Simulation summary

When Ti4CN (Imma) is calculated with r2SCAN+rVV10 (remark: the magnetic order is undecided), the maximum magnetic moment on an individual atom is 0.07 Bohr magnetons, the magnetization is 0.07 T, the spin polarization ratio at the Fermi energy (absolute value) is 20 % and the magnetic energy difference ΔE = E_other − E_FM (lowest-energy other order) is 2 meV per magnetic atom.
We ran r2SCAN meta-GGA on TaMoBeB (Amm2) and found that its crystallographic density D_x is 10.85 g/cm3, its formation energy with respect to competing phases is 14 meV atom⁻¹, its cohesive energy per atom is 6.49 eV per atom and its DOS at E_F is 0.13 per eV per atom.